1. diamond cubic Si (space group Fd-3m), interstitial C, in the lowest form on its migration path: DFT (r2SCAN) (remark: this method missed its lab check) P_min (q = 0), lowest principal value of the elastic dipole tensor P_ij (P > 0 for expansion) -5.0 eV, intermediate principal elastic dipole component, charge 0 (sign convention: positive = expansive) 4.2 eV, maximum eigenvalue of the elastic dipole tensor P_ij for q = 0 (positive = expansive) 15.1 eV
2. gaseous CdI2, name: cadmium diiodide: r2SCAN-D4//ωB97X-D3(BJ) (remark: this method's mean absolute error is over its lab check's limit) ionization energy without geometry relaxation 9.03 eV
3. complex formation in water (C3H6NO3⁻ + [Fe(H2O)6]³⁺ ⇌ [Fe(C3H6NO3)(H2O)4]²⁺ + 2 H2O), ligand, in any protonation state: L-serinate: LC-ωPBE-D3(BJ)/SMD//B3LYP-D4 with no outer waters (remark: the same calculation in ωB97M-V/SMD missed its lab check; the method's mean absolute error on like measurements is 8.8 log units) log10 of the association constant at 25 °C 27.0
4. product complex of the gas-phase ligand exchange Ir(acac)(CO)2 + SiH3N(CH3)2 → Ir(N(CH3)2)(CO)2 + SiH3OC(CH3)(CHC(CH3)(O)), singlet; acac: acetylacetonate: PBE0-D3(BJ)//ωB97X-D3(BJ) (remark: not checked against measurements) relative enthalpy ΔH at 298 K (isolated reactants taken as zero) 70.8 kJ mol⁻¹
5. MoO(CH3)Cl2* → Mo(CH3)Cl2* + O* on Mo(110): harmonic transition-state theory on rev-vdW-DF2 (remark: this method missed its lab check on barriers; a bond is so stretched that an adsorbate may be little more than its pieces; an earlier saddle may be higher; further bonds break past the saddle) lg(k_fwd/s⁻¹) at 200 °C 11.8, lg(k_fwd/s⁻¹) at 300 °C 12.0, lg(k_fwd/s⁻¹) at 400 °C 12.2
6. gas-phase reaction Hf(nPr)4 → HfH(nPr)3 + propene: PBE0-D3(BJ) (remark: not checked against measurements; the saddle lies below the separated products) ΔH‡_298K for a single step 114.4 kJ mol⁻¹, entropy of activation at 298 K and 1 bar (one step) -25 J/(mol K)
7. Al(CH3)F(a) → Al(CH3)(a) + F(a) on the Al-terminated (100) face of RuAl: optB88-vdW//rev-vdW-DF2 (remark: this method puts whole depositions too far uphill) ΔE_r (each adsorbed species calculated separately) 0.69 eV
8. the gas-phase dissociative electron attachment e⁻ + InH2I → InHI + H⁻: CCSD(T)//ωB97X-D3(BJ) (remark: not checked against measurements) thermodynamic energy threshold E_thr at 0 K 2.16 eV
9. Mo(CO)6 on clean NiSi(010) (Pnma setting, b the shortest axis), molecular adsorption, coverage 0.89 nm⁻²: r2SCAN+rVV10 (remark: the thin slab distorts; the surface is metastable, as it has a lower form; at best metastable, as a reacted form is lower in r2SCAN+rVV10; a bond of the surface opens) d_min(Mo_ads-Ni_surf) 2.80 Å, d_min(C_ads-Ni_surf) 1.84 Å, d_min(C_ads-Si_surf) 1.83 Å, d_min(O_ads-Si_surf) 1.71 Å, largest change in molybdenum-carbon bond length on adsorption 0.227 Å, largest change in carbon-oxygen bond length on adsorption 0.214 Å
10. amorphous HfO2 with 6.7 OH/nm², reaction [C2H5O]* + HfI4 → I* + [C2H5O]HfI3 at a full inhibitor layer of ethanol (bound by EtOH + OH* → C2H5O* + H2O; 5.9 per nm²), supercell area of 1.19 nm²: optB88-vdW//r2SCAN+rVV10 (remark: not checked against measurements; from a constrained structure, not a true saddle; one patch of a glass that a learned potential made; the products lie above the transition state) ΔE_TS (vs. separated reactants) -0.21 eV
11. H/Si(001)-(2×1), reaction Si3H8(g) + H* → Si2H5* + SiH4(g) (exchange with a surface group; the molecule's Si atom gives one of its own H atoms to the leaving group, and takes the surface's) at a surface Ge atom next to Ge, surface supercell of 2.36 nm²: ωB97M-V//r2SCAN+rVV10 with a CCSD(T) cluster correction (remark: not checked against measurements) activation barrier relative to the adsorbed state 2.00 eV, relative energy of the transition state (zero = separated reactants) 1.38 eV, reverse activation barrier measured from the adsorbed final state 2.28 eV, overall reaction barrier, maximum energy rise from any state to a subsequent state, including product desorption 2.00 eV
12. amorphous multicomponent oxide with In, Ga and Zn cations in a mole ratio of 1:1:2, In atom (neighbours O at 2.10, 2.13, 2.15, 2.21 and 2.38 Å; nearest metal Zn at 3.00 Å; 2.2 Å from the defect) at an O vacancy (charge +1; the missing O was bonded to 1 In and 2 Zn; nearest metals Zn at 1.7 Å, Zn at 2.2 Å, In at 2.2 Å, Zn at 2.8 Å and In at 3.2 Å): HSE06 on r2SCAN geometries (remark: a learned potential made the glass; it may ionize in a larger cell; this form is never the stable one in HSE06) integrated s spin density within the atom's PAW sphere 0.028 electrons, p contribution to the atom's net spin in its projector augmented-wave (PAW) sphere 0.018 electrons, d spin density integrated over the atom's PAW sphere 0.007 electrons